Calculated properties

C on Si's site next to interstitial F in diamond cubic Si (Fd-3m) (charge 0, spin 1/2, about Cs symmetry, nucleus: Si with 4 Si at 2.33 to 2.39 Å, 2.39 Å from the atom with the most spin, mean of 2 alike) was studied in DD-PBE0 on HSE06 geometries (remark: this charge is never the stable one; probably depends on the cell's size), where its integrated spin magnetization in the atom's Voronoi volume equals 0.039 electrons.

Within HSE06, Cl on C's site next to a vacancy of Si in 4H-SiC (P63mc) (4H polytype, charge +1, spin 1, on the hexagonal site of Si and the quasi-cubic site of C, about Cs symmetry, nucleus: Si with 4 C at 1.83 to 1.91 Å, 3.18 Å from the atom with the most spin, mean of 2 alike) is found to have an integrated spin magnetization in the atom's Voronoi volume of 0.003 electrons, a PAW-sphere s spin population of the atom of -0.002 electrons, an integrated p spin density inside the atomic PAW sphere of -0.005 electrons and a d contribution to the site's PAW-sphere spin magnetisation of 0.006 electrons.

A nearest-neighbor Oᵢ–Oᵢ pair in monoclinic hafnia (charge -1, spin 1/2, about C1 symmetry, nucleus: Hf with 8 O at 2.05 to 2.33 Å, 2.16 Å from the atom with the most spin) was studied in DD-PBE0 on HSE06 geometries (remark: this charge is never the stable one), where its integrated spin magnetization in the atom's Voronoi volume equals -0.013 electrons.

Within HSE06, Fe(Si) in α-quartz silica (charge -1, spin 5/2, about C2 symmetry, nucleus: Si with 4 O at 1.58 to 1.63 Å, 3.15 Å from the atom with the most spin, mean of 2 alike) is found to have an integrated spin magnetization in the atom's Voronoi volume of 0.014 electrons, a PAW-sphere s spin population of the atom of 0.003 electrons, an integrated p spin density inside the atomic PAW sphere of 0.006 electrons and a d contribution to the site's PAW-sphere spin magnetisation of 0.005 electrons.

A nearest-neighbor Vac(Si)–C(Si) pair in zinc-blende SiGe (an ordered alloy, charge +1, spin 1/2, about Cs symmetry, nucleus: Si with 4 Ge at 2.39 to 2.44 Å, 5.63 Å from the atom with the most spin) was studied in PBEsol on HSE06 geometries (remark: sensitive to the k-mesh), where its integrated spin magnetization in the atom's Voronoi volume equals 0.018 electrons.

Within HSE06, a nearest-neighbor Oᵢ–C(N) pair in β-silicon nitride (P6₃/m) (charge +2, spin 1/2, on the N site with 3 Si at a mean 1.73 Å, about C1 symmetry, nucleus: Si with 3 N at 1.70 to 1.72 Å and 1 C at 1.85 Å, 1.85 Å from the atom with the most spin) is found to have an integrated spin magnetization in the atom's Voronoi volume of 0.001 electrons, a PAW-sphere s spin population of the atom of -0.004 electrons, an integrated p spin density inside the atomic PAW sphere of -0.010 electrons and a d contribution to the site's PAW-sphere spin magnetisation of 0.004 electrons.

A nearest-neighbor Oᵢ–Vac(Ge) pair in diamond-cubic germanium (at the measured lattice, charge -1, spin 1/2, about Cs symmetry, nucleus: Ge with 3 Ge at 2.46 to 2.55 Å, with the most spin) was studied in HSE06 (remark: probably depends on the cell's size; sensitive to the k-mesh), where its integrated spin magnetization in the atom's Voronoi volume equals 0.199 electrons, its PAW-sphere s spin population of the atom equals 0.063 electrons, its integrated p spin density inside the atomic PAW sphere equals 0.075 electrons and its d contribution to the site's PAW-sphere spin magnetisation equals -0.001 electrons.

Vac(P) in zinc-blende indium phosphide (charge +2, spin 1/2, about C3v symmetry, nucleus: In with 3 P at 2.51 Å, 4.64 Å from the atom with the most spin) was studied in HSE06 (remark: this charge is never the stable one), where its integrated spin magnetization in the atom's Voronoi volume equals 0.144 electrons, its PAW-sphere s spin population of the atom equals 0.005 electrons, its integrated p spin density inside the atomic PAW sphere equals 0.058 electrons and its d contribution to the site's PAW-sphere spin magnetisation equals 0.003 electrons.

Within r2SCAN on HSE06 geometries, As on C's site next to a vacancy of C in C (Fd-3m) (charge +1, spin 1, about D3d symmetry, nucleus: C with 3 C at 1.51 to 1.54 Å and 1 As at 2.02 Å, with the most spin, mean of 6 alike) is found to have an integrated spin magnetization in the atom's Voronoi volume of 0.175 electrons.

Within DD-PBE0 on HSE06 geometries, Nᵢ in IGZO (InGaZnO₄) (P2/m) (Ga and Zn ordered in rows, charge +2, spin 1/2, about Cs symmetry, nucleus: In with 6 O at 2.10 to 2.39 Å, 3.07 Å from the atom with the most spin, mean of 2 alike) is found to have an integrated spin magnetization in the atom's Voronoi volume of 0.004 electrons.